Simulation summary

HfCoSi [Pnma, #62], gold at the cobalt position, substituted fraction x = 1/8 by hybrid DFT (HSE06) → density of states within about 0.4 eV of the Fermi level 0.440 states/eV per atom
InGa5Bi6 [C2/m, #12] by DFT (r2SCAN) (remark: doubtful) → density of states within about 0.4 eV of the Fermi level 0.444 states/eV per atom
Ti2Pt9Ge [P4/mmm, #123], neutral platinum monovacancy (site 1 of 4), calculated in a cell of 24 atoms by rev-vdW-DF2 (remark: doubtful: the average over energy may be far from the value at the Fermi level itself, and can even change the other way) → density of states within about 0.4 eV of the Fermi level 0.544 states/eV per atom
Hf3W3C4Si2 [P3m1, #156], niobium at the hafnium position (site 2 of 3), dopant: Nb, 11.1% by DFT (PBEsol) → density of states within about 0.4 eV of the Fermi level 0.431 states/eV per atom
Mg8LaZn4 [C2/m, #12], lithium at the magnesium position (12-fold site), substituted fraction x = 1/16 by DFT (PBEsol) (remark: doubtful) → density of states within about 0.4 eV of the Fermi level 0.367 states/eV per atom
MgNiIn5 [P4/mmm, #123], silver at the magnesium position, substituted fraction x = 1/4 by hybrid DFT (HSE06) → density of states within about 0.4 eV of the Fermi level 0.370 states/eV per atom
AgCuGa4 [P4/mmm, #123], zinc at the silver position, substituted fraction x = 1/4 by HSE12 → density of states within about 0.4 eV of the Fermi level 0.237 states/eV per atom
SnGe11 [Pm], neutral Ge vacancy (site 4 of 11), 24-atom cell by DFT (r2SCAN) (remark: doubtful: a label or description may not fit the structure that was computed) → density of states within about 0.4 eV of the Fermi level 0.159 states/eV per atom
Sn3Ge3Si2 [Pm, #6], aluminum at the tin position (next to 3 Ge and 1 Sn), substituted fraction x = 1/12 by DFT (LDA) → density of states within about 0.4 eV of the Fermi level 0.145 states/eV per atom
ZrTiZn4 [F-43m, #216] by optB88-vdW → density of states within about 0.4 eV of the Fermi level 0.695 states/eV per atom, spin polarisation near the Fermi level -18.04 %, largest spin moment on one atom 1.092 μB
ZrCo3Si2 [P6/mmm, #191], neutral cobalt monovacancy, calculated in a cell of 36 atoms by r2SCAN+rVV10 → density of states within about 0.4 eV of the Fermi level 0.609 states/eV per atom
NaBaNb2O6 [Cmmm], neutral O interstitial, 30-atom cell by DFT (LDA) → density of states within about 0.4 eV of the Fermi level 0.110 states/eV per atom